DFT results

r2SCAN run on ordered Mg0.25Cd0.75S in P-43m, -0.8% equibiaxial strain in (001) finished: energy difference ΔE with respect to the unstrained lattice = 0.482 meV/atom, average of the two in-plane principal stresses (tension taken as positive) = -0.396 GPa
PET-MAD-S 1.6 (machine-learned potential) run on Cd4HgSeTe4 in I-4, +2.4% uniaxial deformation along [110], cell otherwise fixed finished: energy difference ΔE with respect to the unstrained lattice = 3.589 meV/atom, uniaxial normal stress (compression negative) = 1.355 GPa
r²SCAN+D3(BJ) run on Au4Si in I-42m, under uniaxial strain of -4.5% in the [110] direction (remark: doubtful) finished: energy difference ΔE with respect to the unstrained lattice = 5.860 meV/atom
r²SCAN0 run on In2AlBAs4 in Amm2, +0.75% equibiaxial strain in (001) finished: energy difference ΔE with respect to the unstrained lattice = 0.977 meV/atom, average of the two in-plane principal stresses (tension taken as positive) = 0.907 GPa
r2SCAN run on TiGeSi2O8 in Immm, +1.6% biaxial strain in the (001) plane, other dimensions held finished: energy difference ΔE with respect to the unstrained lattice = 11.23 meV/atom, average of the two in-plane principal stresses (tension taken as positive) = 12.27 GPa
rev-vdW-DF2 run on tetragonal HfO2, +2.4% equibiaxial strain in (100) finished: energy difference ΔE with respect to the unstrained lattice = 9.878 meV/atom, average of the two in-plane principal stresses (tension taken as positive) = 6.070 GPa
PET-OMAD-S (machine-learned potential) run on wurtzite BP in P63mc, +2.25% equibiaxial strain in (11-20) finished: energy difference ΔE with respect to the unstrained lattice = 14.44 meV/atom, average of the two in-plane principal stresses (tension taken as positive) = 8.570 GPa
PET-MAD-S 1.6 (machine-learned potential) run on cubic perovskite BaMoO3 in Pm-3m, +1.2% equibiaxial strain in (001) finished: energy difference ΔE with respect to the unstrained lattice = 3.716 meV/atom, average of the two in-plane principal stresses (tension taken as positive) = 3.645 GPa
PET-MAD-S 1.6 (machine-learned potential) run on ZnCd2C3N6 in C2/m, +2% equibiaxial strain in (010) finished: energy difference ΔE with respect to the unstrained lattice = 6.276 meV/atom, average of the two in-plane principal stresses (tension taken as positive) = 4.035 GPa
PBEsol run on Mg2AgGaTe4 in I-42m, under uniaxial strain of +3% in the [001] direction finished: energy difference ΔE with respect to the unstrained lattice = 2.297 meV/atom, uniaxial normal stress (compression negative) = 0.812 GPa
CHGNet 0.3.0 (machine-learned potential) run on Co4AlIn2Ge in Pmmm, +1.5% equibiaxial strain in (001) finished: energy difference ΔE with respect to the unstrained lattice = 3.696 meV/atom, average of the two in-plane principal stresses (tension taken as positive) = 2.994 GPa
r2SCAN run on B2PAs in P-4m2, under uniaxial strain of -2.4% in the [100] direction finished: energy difference ΔE with respect to the unstrained lattice = 8.750 meV/atom, uniaxial normal stress (compression negative) = -9.309 GPa
CHGNet 0.3.0+D3(BJ) (machine-learned potential) run on Cd2Zn3S2Se3 in Imm2, +1.5% (001) biaxial strain, out-of-plane dimension fixed finished: energy difference ΔE with respect to the unstrained lattice = 3.886 meV/atom, average of the two in-plane principal stresses (tension taken as positive) = 1.650 GPa
PET-OMat-S (machine-learned potential) run on orthorhombic CsPbBr3 in Pnma, +1.6% uniaxial deformation along [001], cell otherwise fixed finished: energy difference ΔE with respect to the unstrained lattice = 0.570 meV/atom, uniaxial normal stress (compression negative) = 0.272 GPa
N12 run on InAl3SbAs3 in P3m1, +1.5% equibiaxial strain in (10-10) finished: energy difference ΔE with respect to the unstrained lattice = 4.359 meV/atom, average of the two in-plane principal stresses (tension taken as positive) = 1.870 GPa
SevenNet-0 (machine-learned potential) run on YbNi4Cd in F-43m, -3% equibiaxial strain in (111) finished: energy difference ΔE with respect to the unstrained lattice = 18.59 meV/atom, average of the two in-plane principal stresses (tension taken as positive) = -7.561 GPa
PBEsol run on RbKSb2S4 in C2, +1.6% (001) biaxial strain, out-of-plane dimension fixed finished: energy difference ΔE with respect to the unstrained lattice = 1.548 meV/atom, average of the two in-plane principal stresses (tension taken as positive) = 0.488 GPa
MACE-MPA-0 (machine-learned potential) run on AlB2 in P6/mmm, under uniaxial strain of -0.5% in the [0001] direction finished: energy difference ΔE with respect to the unstrained lattice = 0.186 meV/atom, uniaxial normal stress (compression negative) = -1.429 GPa
optB86b-vdW run on CdZnSSe in Pmm2, +2.4% equibiaxial strain in (001) finished: energy difference ΔE with respect to the unstrained lattice = 4.595 meV/atom, average of the two in-plane principal stresses (tension taken as positive) = 1.262 GPa
LDA run on GeSi7 in I-42m, +1% biaxial strain in the (001) plane finished: energy difference ΔE with respect to the unstrained lattice = 2.059 meV/atom, average of the two in-plane principal stresses (tension taken as positive) = 1.642 GPa
PBEsol run on half-Heusler ZrPdSn, -1% equibiaxial strain in (111) finished: energy difference ΔE with respect to the unstrained lattice = 3.436 meV/atom, average of the two in-plane principal stresses (tension taken as positive) = -2.524 GPa
PET-OMat-S (machine-learned potential) run on Al3BP3As in Pmm2, -1% equibiaxial strain in (001) finished: energy difference ΔE with respect to the unstrained lattice = 1.821 meV/atom, average of the two in-plane principal stresses (tension taken as positive) = -1.567 GPa
LDA run on CsCl-type FeV, -2% equibiaxial strain in (001) (remark: doubtful) finished: energy difference ΔE with respect to the unstrained lattice = 4.238 meV/atom
PET-OMat-S (machine-learned potential) run on RuNiAgAl2 in I4mm, +2.25% equibiaxial strain in (001) finished: energy difference ΔE with respect to the unstrained lattice = 9.138 meV/atom, average of the two in-plane principal stresses (tension taken as positive) = 4.565 GPa
PBEsol run on Ga3Al2Bi3Sb2 in C2, +2.4% equibiaxial strain in (001) finished: energy difference ΔE with respect to the unstrained lattice = 8.440 meV/atom, average of the two in-plane principal stresses (tension taken as positive) = 1.833 GPa
PBEsol run on Cu2O in Pn-3m, under uniaxial strain of +3% in the [110] direction finished: energy difference ΔE with respect to the unstrained lattice = 0.522 meV/atom, uniaxial normal stress (compression negative) = 0.477 GPa
PBEsol+D3(BJ) run on Sn3Pb2Si3 in P3m1, -0.5% biaxial strain in the (10-10) plane finished: energy difference ΔE with respect to the unstrained lattice = 0.491 meV/atom, average of the two in-plane principal stresses (tension taken as positive) = -0.538 GPa
SevenNet-l3i5 (machine-learned potential) run on Sr3InO in Pm-3m, +2% equibiaxial strain in (001) finished: energy difference ΔE with respect to the unstrained lattice = 4.499 meV/atom, average of the two in-plane principal stresses (tension taken as positive) = 1.211 GPa
PET-OMat-S (machine-learned potential) run on Mo2WRu3Ni6 in C2/m, -1.2% biaxial strain in the (001) plane finished: energy difference ΔE with respect to the unstrained lattice = 5.632 meV/atom, average of the two in-plane principal stresses (tension taken as positive) = -6.064 GPa
MS-B86bl run on NaAlAsH in P63mc, under uniaxial strain of +1% in the [11-20] direction finished: energy difference ΔE with respect to the unstrained lattice = 0.562 meV/atom, uniaxial normal stress (compression negative) = 0.919 GPa
PBEsol run on MgIn2GeN4 in I-42m, -0.5% equibiaxial strain in (100) finished: energy difference ΔE with respect to the unstrained lattice = 0.383 meV/atom, average of the two in-plane principal stresses (tension taken as positive) = -0.911 GPa
HSE06 run on Y2NBi in P4/nmm, +2% equibiaxial strain in (110) finished: energy difference ΔE with respect to the unstrained lattice = 10.30 meV/atom, average of the two in-plane principal stresses (tension taken as positive) = 3.386 GPa